{"formula": "amorphous In-Ga-Zn-O (In:Ga:Zn = 5:1:6)", "case": "In atom (bonded to 5 O; to 6 O without the defect; 2.56 Å from the defect) at an O vacancy (charge 0; the missing O was bonded to 3 In; nearest metals In at 1.5 Å, In at 2.2 Å, In at 2.6 Å, In at 3.5 Å and Zn at 3.5 Å)", "xc": "HSE06 on r2SCAN geometries", "remark": "such values missed their lab check, which had only other elements; a learned potential made the glass; includes a lasting rearrangement of the glass; the sign means little, as η is near 1", "quadrupole coupling C_Q of ¹¹⁵In [MHz]": 293}
{"formula": "amorphous In-Ga-Zn oxide (In:Ga:Zn = 2:1:3)", "case": "In atom (bonded to 6 O; 2.50 Å from the defect) at interstitial H (charge -1; as a hydroxyl; nearest metals Zn at 2.3 Å, In at 2.5 Å, Zn at 2.6 Å, In at 2.8 Å and In at 2.8 Å)", "xc": "LAK on r2SCAN geometries", "remark": "such values missed their lab check, which had only other elements; a learned potential made the glass; it may ionize in a larger cell; metals trap two of the electrons, and in HSE06 such forms are almost never as stable as charge +1; the sign means little, as η is near 1", "quadrupole coupling C_Q of ¹¹⁵In [MHz]": 68}
{"formula": "amorphous In-Ga-Zn oxide (In:Ga:Zn = 2:1:1)", "case": "In atom (bonded to 5 O; to 6 O without the defect; 2.13 Å from the defect) at an O vacancy with one H 2.6 Å away (charge -1; as H on metal; the missing O was bonded to 2 In and 2 Zn; the metals nearest to the vacant site are Zn at 1.6 Å, In at 1.9 Å, In at 2.1 Å, Zn at 2.5 Å and Zn at 3.5 Å)", "xc": "LAK on r2SCAN geometries", "remark": "such values missed their lab check, which had only other elements; a learned potential made the glass; metals trap two of the electrons, and in HSE06 such forms are almost never as stable as charge +1", "quadrupole coupling C_Q of ¹¹⁵In [MHz]": -130}
{"formula": "amorphous In-Ga-Zn-O (In:Ga:Zn = 3:2:1)", "case": "In atom (bonded to 5 O; 3.94 Å from the defect) at an O vacancy holding one H (charge -1; as H on metal; the missing O was bonded to 2 In, 1 Ga and 1 Zn; nearest metals Ga at 1.6 Å, In at 2.1 Å, In at 2.2 Å, Zn at 2.9 Å and Zn at 3.0 Å)", "xc": "r2SCAN", "remark": "such values missed their lab check, which had only other elements; a learned potential made the glass; it may ionize in a larger cell; metals trap two of the electrons, and in HSE06 such forms are almost never as stable as charge +1", "quadrupole coupling C_Q of ¹¹⁵In [MHz]": 198, "field-gradient asymmetry η": 0.57}
{"formula": "amorphous InZnO_x (In/Zn = 1/1)", "case": "In atom (bonded to 5 O at 2.06 to 2.33 Å), quenched, defect-free, sample ID 7", "xc": "HSE06 on r2SCAN geometries", "remark": "such values missed their lab check, which had only other elements; a learned potential made the glass; the sign means little, as η is near 1", "quadrupole coupling C_Q of ¹¹⁵In [MHz]": -174}
{"formula": "amorphous In-Ga-Zn oxide (In:Ga:Zn = 2:3:1)", "case": "In atom (bonded to 4 O; to 5 O without the defect; 2.36 Å from the defect) at an O vacancy (charge 0; the missing O was bonded to 2 In, 1 Ga and 1 Zn; nearest metals Zn at 1.6 Å, Ga at 1.7 Å, In at 2.4 Å, In at 2.6 Å and In at 3.5 Å)", "xc": "HSE06 on r2SCAN geometries", "remark": "such values missed their lab check, which had only other elements; a learned potential made the glass", "quadrupole coupling C_Q of ¹¹⁵In [MHz]": -318}
{"formula": "amorphous In-Ga-Zn oxide (In:Ga:Zn = 1:3:6)", "case": "In atom (with a share of the trapped electrons; neighbours O at 2.06, 2.11 and 2.18 Å; nearest metal Ga at 2.63 Å; 1.62 Å from the defect) at an O vacancy (charge 0; the missing O was bonded to 1 In, 1 Ga and 2 Zn; nearest metals In at 1.6 Å, Ga at 1.9 Å, Zn at 2.1 Å, Zn at 2.1 Å and Zn at 3.5 Å)", "xc": "HSE06 on r2SCAN geometries", "remark": "such values missed their lab check, which had only other elements; a learned potential made the glass", "quadrupole coupling C_Q of ¹¹⁵In [MHz]": -296, "field-gradient asymmetry η": 0.82}
{"formula": "a-InGaZnO4 at a low density of 5.53 g/cm³", "case": "In atom (with a share of the trapped electrons; neighbours O at 2.11, 2.13, 2.38 and 2.56 Å; nearest metal In at 2.81 Å; 1.45 Å from the defect) at an O vacancy with one H 2.2 Å away (charge -1; as H on metal; the missing O was bonded to 2 In and 1 Ga; the metals nearest to the vacant site are In at 1.4 Å, In at 1.9 Å, Ga at 2.9 Å, Zn at 3.0 Å and Ga at 3.1 Å)", "xc": "LAK on r2SCAN geometries", "remark": "such values missed their lab check, which had only other elements; a learned potential made the glass; it may ionize in a larger cell; metals trap two of the electrons, and in HSE06 such forms are almost never as stable as charge +1; the sign means little, as η is near 1", "quadrupole coupling C_Q of ¹¹⁵In [MHz]": -368, "field-gradient asymmetry η": 0.94}